MgHgS2 in P3m1 by WC (remark: doubtful: it includes the strain energy of another functional's geometry) => energy difference ΔE with respect to the P-4m2 phase 1.63 meV atom⁻¹
MgBeGe2P4 in I-4 by PET-OMAD-S (machine-learned potential) => cell volume per atom 19.5 Å³ per atom
Ti4PAsBiSb in P2/m, +3% biaxial strain in the (001) plane by r²SCAN => cell volume per atom 19.8 Å³ per atom
SiO2 in Ibam, -3.6% uniaxial strain along [100], other dimensions held by GGA-PBEsol => E(ε) − E(0) 2.264 meV atom⁻¹, uniaxial stress (+ tensile, − compressive) -1.610 GPa
RbLiCd3O4 in Cm, -0.5% uniaxial strain along [010] by HSE => longest Li–neighbour distance in the first coordination sphere 2.120 Å, average transverse strain 0.211 %
Al3ZnIn2 in P4/mmm by HSE (remark: without LO-TO splitting) => highest phonon wavenumber at q = 0 (without LO–TO splitting) 209 1/cm
Y4O4I3Br in Cm by rVV10 => lowest zone-center optical phonon frequency (negative if imaginary) 16.12 1/cm
SrSnF6 in Fm-3m by GGA-PBEsol => cell volume per atom 20.9 Å³ per atom
NaAlSe2 in P-3m1 by MS2 => E_f -1.11 eV per atom
TaVPt6 in Cmmm by PET-OMat-S (machine-learned potential) => lowest zone-center optical phonon frequency (negative if imaginary) 47.78 1/cm
Al6NP4As in P3m1 by r²SCAN => E_f -0.67 eV per atom
In6Te3Se2S in P1 by r²SCAN => hole effective mass (harmonic mean over directions) 0.286 m₀
TiPTe in Immm by HISS+SOC => cell volume per atom 18.2 Å³ per atom
Ag2In in C2/c by GGA-PBEsol => E_f -0.06 eV per atom
Mg3Sc3Au2 in P-62m by GGA-PBEsol (remark: without LO-TO splitting) => highest phonon wavenumber at q = 0 (without LO–TO splitting) 273 1/cm
In5GaAs3PSb2 in P1, +2.4% biaxial strain in the (010) plane, other dimensions held by r²SCAN => lowest zone-center optical phonon frequency (negative if imaginary) 46.55 1/cm